DFT-PBEsol predicts that tetragonal intermetallic Mg<sub>4</sub>AgGa<sub>5</sub>(101) (P4/mmm) (11.9 Å film) has a theoretical VBM–CBM gap of 0.00 eV.
optPBE-vdW gives orthorhombic intermetallic Sr<sub>6</sub>AgIn (Fmmm) a theoretical VBM–CBM gap of 0.00 eV.